DFT results

DFT (PBEsol) run on NaSrTa2O6 (Cmmm), (001)-plane biaxial strain: -2% finished: calculated band gap = 0.00 eV
r2SCAN meta-GGA run on Hg3Sb (Pmm2), in the Ag3Sb lattice finished: density of states within about 0.2 eV of the Fermi level = 0.400 states/eV per atom, mean Fermi velocity = 9.962 10⁵ m/s